[PBE0-D3(BJ)//ωB97X-D3(BJ)] gas-phase ion-pair formation e⁻ + SiMe3(O2CH) → SiMe3⁺ + O2CH⁻ + e⁻ (remark: not checked against measurements): thermochemical threshold E_th(0 K) = 7.99 eV
[r²SCAN on r²SCAN+rVV10 geometries] substrate-free ZrO₂ film 2 cation layers thick, cut parallel to the (100) plane of the non-polar Pbcn crystal, indexed on a 5.0 × 5.6 × 5.2 Å cell, bare (remark: not checked against measurements): energy of the parent bulk crystal relative to the bulk monoclinic (P21/c) phase = 125.9 meV per cation
[PBE0-D3(BJ)//ωB97X-D3(BJ)] gas-phase dissociative ionization e⁻ + CF3CH=CHCF3 → CF3CHCH + CF3⁺ + 2 e⁻, parent molecule: (E)-1,1,1,4,4,4-hexafluoro-2-butene: thermochemical threshold E_th(0 K) = 13.57 eV
[r²SCAN+rVV10 on r²SCAN geometries] interstitially incorporated Cu in amorphous ZnSnO₃, mean over cells' lowest sites (remark: not checked against measurements; a learned potential made the glass; charge or spin leaves the guest in some cells; a charge between them is left out, as it didn't stay on the guest; inside a band): (+1/-1) charge transition level above the VBM = 1.25 eV
[HSE06 (relaxed in HSE06)] O₂ as a molecular interstitial in a low-density model of amorphous InGaZnO₄ at 4.75 g/cm³, at a site beside a void where it rests at charge 0 as a triplet O2 molecule, with O bonded to no metal, and O bonded to no metal (remark: a learned potential made the glass; not checked against measurements, and a related check on crystals missed; one site in one model): effective correlation energy U_eff = 0.73 eV
[r²SCAN on rescaled PBEsol geometries] Co (cobalt metal) in P6₃/mmc, #194, freestanding NW (wire axis ∥ [2-1-10], D = 1.27 nm), 30 atoms per repeat, 300 K, current along the wire (remark: not checked against measurements; the k-mesh may miscount a channel): ballistic conductance for a Fermi level shift of -0.2 eV = 17.7 G₀, ballistic conductance for a Fermi level shift of -0.1 eV = 19.3 G₀, ballistic conductance for a Fermi level shift of +0.1 eV = 20.7 G₀, ballistic conductance for a Fermi level shift of +0.2 eV = 22.2 G₀
[r²SCAN+rVV10] antipolar orthorhombic (Pbca) Hf₀.₅Zr₀.₅O₂ doped with 12.5 cat.% Yb, charge-compensated by oxygen vacancies on 3.12% of the O sites, stress-free, one quasi-random Hf14Zr14Yb4O62 cell: average volume per cation = 33.92 Å³
[optB88-vdW//rev-vdW-DF2] reaction SiC* → C* + Si* on Si-terminated NiSi2(111) (remark: not checked against measurements): reaction energy with each species adsorbed separately = 0.10 eV
[r²SCAN+rVV10] methylated a-SiO₂ slab modeling SiOCH, bearing 2.8 Si-CH₃ groups and 1.4 OH groups per nm², reaction benzaldehyde → C7H6O(CH3)* (in which the surface's Si-C bond parts, with what it took from the surface in brackets), 1.45 nm² cell (remark: this method missed its lab check on barriers; a lower, reacted state exists; one patch of a glass that a learned potential made; the slab may have a lower form): activation energy from the adsorbed state = 2.91 eV
[r2SCAN] Mo_i in Si-rich a-SiN:H with 13 at.% H, charge 0, mean over cells' lowest sites (remark: the glass is a bond-switching model): total spin magnetic moment = 1 Bohr magnetons
[r2SCAN] 3C-SiC in F-43m, La on Si's site: nearest-neighbor La-C distance (charge state 0) = 2.28 Å, magnitude of the La displacement from its lattice site for defect charge 0 = 0.20 Å, nearest-neighbor La-C distance (charge state -1) = 2.29 Å, magnitude of the La displacement from its lattice site for defect charge -1 = 0.02 Å
[rev-vdW-DF2] CH₃O* on Ru(10-11), 0.93 nm² cell: adlayer formation energy per adsorbate at 9.7 nm⁻², from CH₄(g), H₂O(g) and H₂(g) = 0.61 eV, adlayer formation energy per adsorbate at 10.8 nm⁻², from CH₄(g), H₂O(g) and H₂(g) = 0.87 eV
[r2SCAN] hafnon (hafnium orthosilicate), Si vacancy complexed with a H interstitial, charge -3: Hf Bader charge (one atom, 3.2 Å from the defect center) = 2.71 e, average partial charge from Bader analysis of 3 oxygen atoms 3.2 Å away from the defect center = -1.48 e, average partial charge from Bader analysis of 2 oxygen atoms 3.3 Å away from the defect center = -1.48 e, Si Bader charge (one atom, 3.4 Å from the defect center) = 3.19 e, O Bader charge (one atom, 3.4 Å from the defect center) = -1.49 e, average partial charge from Bader analysis of 2 hafnium atoms 3.6 Å away from the defect center = 2.66 e
[PBE0-D3(BJ)//ωB97X-D3(BJ)] dissociation of RhBr(CO)₂ into Rh(CO)₂ and Br in the gas phase (remark: not checked against measurements): BDE at 0 K = 3.19 eV
[B3LYP-D4/C-PCM with no outer waters] aqueous C2H9N2⁺, singlet, protonated at amine N; ligand, in any protonation state: ethylenediamine: internuclear distance between the most positively charged H and the N bonded to it = 1.028 Å, zero-point energy (ZPE) = 327.8 kJ mol⁻¹
[ωB97M-V/SMD//B3LYP-D4] bond-cleaving attack of water, assisted by ethylenediamine (en), on the Si–N bond of the Si3N4 cluster model Si(NH₂)₂F-NHSiH₃ in the aqueous phase, 3 further explicit waters, etchant at 1 mol/L, associative path (remark: this method missed its lab check; probably overstates the barrier, as another protonated group would leave first; ωB97M-V's Si-N barriers are far below those from measured etch rates): ΔG‡(25 °C, largest rise from reactants or any earlier minimum, incl. off-path) = 56.3 kJ mol⁻¹, per-bond log10 TST rate (rate in s⁻¹) for 1 M etchant at T = 25 °C = 2.9